DFT results

We ran r2SCAN on the Al₂CS (112) surface [I-42d] (remark: may be polar) and found that its surface energy σ is 2.19 J/m2.
When CaSn₂GeO₇ [Cmcm] is calculated with HSEsol, the computed direct gap Eg^dir is 3.60 eV, the computed band gap in the presence of spin-orbit coupling is 3.44 eV, the crystal density is 6.32 g cm⁻³ and the energy above the convex hull of competing phases is 41 meV/atom.
We ran r2SCAN on La₅CoS₄ [I4/m] and found that its max. atomic moment is 1.08 μ_B, its spontaneous magnetization is 0.00 T, its absolute spin polarisation at the Fermi level is 0.00 % and its ferromagnetic stabilization energy relative to the lowest competing magnetic order is -101 meV per magnetic atom.
We ran r2SCAN+rVV10 on the (101) surface of RbReO4 [I41/a] and found that its surface energy σ is 0.29 J/m2.